DFT results

Ba$_2$IrPt$_3$Sn$_4$ (P-4m2) by r²SCAN -> closest Ir–Sn contact distance 2.69 Å, closest Pt–Sn contact distance 2.69 Å, closest Ba–Ir contact distance 3.56 Å
Fr$_3$InAs$_2$ (Ibam) by r2SCAN+rVV10 -> closest In–As contact distance 2.75 Å, closest Fr–As contact distance 3.61 Å
TiAuZnGa (Pmmm) by r²SCAN -> closest Au–Zn contact distance 2.76 Å, closest Ti–Ga contact distance 2.76 Å
TlCuAsSe$_3$ (P2$_1$/m) by r2SCAN+rVV10 -> closest Cu–Se contact distance 2.41 Å, closest As–Se contact distance 2.52 Å, closest Tl–Se contact distance 3.24 Å
Mg(H2PO2)2·6H2O (P42/nmc) by r2SCAN+rVV10 -> closest H–O contact distance 0.98 Å, closest H–P contact distance 1.41 Å, closest P–O contact distance 1.52 Å, closest Mg–O contact distance 2.03 Å
C$_{16}$H$_6$CoN$_{10}$ (P2$_1$/c) by r2SCAN+rVV10 -> closest C–H contact distance 1.09 Å, closest C–N contact distance 1.15 Å, C–C nearest-neighbor distance 1.38 Å, closest Co–N contact distance 2.05 Å
AgCmTe2 (P-421m) by r2SCAN+rVV10 -> closest Ag–Te contact distance 2.91 Å, minimum Cm–Te interatomic distance 3.05 Å
OsCl3F (Pmma) by r2SCAN+rVV10 -> closest Os–F contact distance 1.90 Å, closest Os–Cl contact distance 2.24 Å
Gd$_6$RuSi$_2$S$_{14}$ (P3) by r²SCAN -> closest Si–S contact distance 2.09 Å, closest Ru–S contact distance 2.47 Å, closest Gd–S contact distance 2.71 Å
LiHgSeI (Pmma) by r2SCAN+rVV10 -> closest Hg–Se contact distance 2.49 Å, closest Li–Se contact distance 2.59 Å, closest Li–I contact distance 2.72 Å
Pb$_3$VBr$_2$Cl$_6$ (C2/m) by r2SCAN+U+rVV10 -> closest V–Cl contact distance 2.50 Å, closest Pb–Cl contact distance 2.90 Å, closest Pb–Br contact distance 2.97 Å
LaRh$_2$Ga (R-3m) by r²SCAN -> closest Rh–Ga contact distance 2.55 Å, closest La–Rh contact distance 3.09 Å
Ti$_4$Mn$_3$Fe (P4/mmm) by r²SCAN -> closest Ti–Fe contact distance 2.58 Å, closest Ti–Mn contact distance 2.59 Å
Ni$_4$SnSb$_{12}$ (Im-3) by r²SCAN -> closest Ni–Sb contact distance 2.59 Å, closest Sn–Sb contact distance 3.42 Å
Ca$_2$LaCo$_4$Ga$_2$ (C2/m) by r²SCAN -> Co–Co nearest-neighbor distance 2.41 Å, closest Co–Ga contact distance 2.43 Å, closest La–Co contact distance 2.73 Å, closest Ca–Ga contact distance 3.02 Å
Cs$_2$MgGeBr$_6$ (Fm-3m) by r2SCAN+rVV10 -> closest Mg–Br contact distance 2.67 Å, closest Ge–Br contact distance 2.77 Å, closest Cs–Br contact distance 3.84 Å